ZrTiCl8 (P-1, No. 2), (2,2) superlattice by MACE-MPA-0+D3(BJ) (machine-learned potential) → formation energy -1.9 eV/atom
CsSnIClBr (Pmmm, No. 47), (1,1) superlattice by MS2 → formation energy -1.3 eV/atom
Au3CuSn4 (P2/m, No. 10) by PET-OMAD-S (machine-learned potential) → formation energy -0.2 eV/atom
SrMg2N2 (P-3m1, No. 164) by PET-OMat-S (machine-learned potential) → formation energy -0.7 eV/atom
Zr2CoP (P21/m, No. 11) by MACE-MPA-0 (machine-learned potential) → formation energy -0.9 eV/atom
CrPI, atomically thin sheet by rev-vdW-DF2 → formation energy 0.1 eV/atom
NbMoNi6 (P21/m), 2 + 2 superlattice by PBE → formation energy -0.2 eV/atom
Li2Ag3Au3 (P-3m1, No. 164), (2,2) superlattice by RPBE (remark: doubtful: it includes the strain energy of another functional's geometry) → formation energy -0.2 eV/atom
thiogallate-type cadmium aluminum sulfide by SevenNet-0 (machine-learned potential) → formation energy -1.0 eV/atom
Tl2Ga2SSe3 (P3m1, No. 156) by r2SCAN+D4 (remark: doubtful: it includes the strain energy of another functional's geometry) → formation energy -0.4 eV/atom
Sc4AlGaN6 (Pmmm, No. 47), (1,1) superlattice by PBE → formation energy -1.4 eV/atom
Sc2ZrAs2Se2 (Pmmm, No. 47) by AM05 (remark: doubtful: it includes the strain energy of another functional's geometry) → formation energy -1.3 eV/atom
BaAgBi (P63/mmc, No. 194) by PET-MAD-S 1.6 (machine-learned potential) → formation energy -0.8 eV/atom
TaNbAsP (Pmm2), 4 + 4 superlattice by PBEsol → formation energy -0.9 eV/atom
Mg3AsP (P-42m, No. 111), (2,2) superlattice by MACE-MPA-0+D3(BJ) (machine-learned potential) → formation energy -0.5 eV/atom
Ga3SbPAs (Pmm2, No. 25), (1,1) superlattice by PBEsol+D3(BJ) → formation energy -0.2 eV/atom
Li4Ag2BiSb (P-4m2, No. 115), (1,1) superlattice by PBEsol → formation energy -0.4 eV/atom
IrPtCo2Si4 (Pm), 2 + 2 superlattice by MACE-MPA-0 (machine-learned potential) → formation energy -0.6 eV/atom
TiRuNiAl (P4mm, No. 99) by PBE → formation energy -0.7 eV/atom
Zn4TeSSe2 (P3m1, No. 156), (1,1) superlattice by PET-MAD-S 1.6 (machine-learned potential) → formation energy -0.8 eV/atom
diindium trioxide (In2O3) (P-3m1, No. 164) by PBEsol → formation energy -1.5 eV/atom; vs measured: In2O3 (bixbyite, Ia-3): formation enthalpy = -926 kJ/mol
Nb2CN (Pmm2, No. 25) by PBE → formation energy -0.7 eV/atom
Zr3O (P6322, No. 182) by SevenNet-l3i5 (machine-learned potential) → formation energy -1.4 eV/atom
MoWSi2C4 (P3m1), 1 + 1 superlattice by MACE-MPA-0 (machine-learned potential) → formation energy 0.1 eV/atom
FeBr2, sheet by r2SCAN+rVV10 → formation energy -0.8 eV/atom
potassium hexachlorotellurate(IV) (K2TeCl6) (Fm-3m, No. 225) by PET-OMat-S (machine-learned potential) → formation energy -1.4 eV/atom
In3As2Sb (P3m1, No. 156) by PET-OMAD-S (machine-learned potential) → formation energy -0.1 eV/atom
Mg2LiAu (P-3m1, No. 164), (3,3) superlattice by SevenNet-l3i5 (machine-learned potential) → formation energy -0.4 eV/atom
TaWSiGe (Pmm2, No. 25), (2,2) superlattice by MACE-MPA-0 (machine-learned potential) (remark: doubtful: it relaxed to a cell whose proportions differ from the given one's by over 8%) → formation energy 0.0 eV/atom
InAlPSb (Pmm2, No. 25) by PET-MAD-S 1.6 (machine-learned potential) → formation energy -0.3 eV/atom
Ti2Mo2CN (Imm2, No. 44) by PET-OMAD-S (machine-learned potential) → formation energy -0.7 eV/atom
AgAuCuIn (Pmm2, No. 25), (1,1) superlattice by r2SCAN → formation energy 0.0 eV/atom